DFT results

Formula	Symmetry	Theory	Result
NaBS2O8	I-4	DD-RSH-CAM	calculated band gap 11.5 eV
BeMnF4	I-4	DFT-PBE	volume 20 Å³ per atom
Ni3Cr2F12	R-3	DFT-PBE	largest atomic moment 2.22 μB; magnetisation 0.00 T; lead of parallel spins over the best other order -38 meV per magnetic atom
Li2CuTaSe4	Pma2	DFT-HSE06	calculated least direct gap 3.01 eV; density 4.22 g/cm³; energy above competing phases 2 meV/atom
CsZnAs	Cmcm, #63	r2SCAN+rVV10	calculated band gap 0.8 eV
α-Ta2C	P-3m1	r2SCAN+rVV10	net magnetic moment 0.0 μB per atom
NaFe2O2N	Cm, #8	DFT-r2SCAN	density 3.93 g/cm³; energy above competing phases 57 meV/atom; cohesive energy 4.67 eV/atom
Pb2SnBr6	R-3m, #166	vdW-DF-cx	net magnetic moment 0.0 μB per atom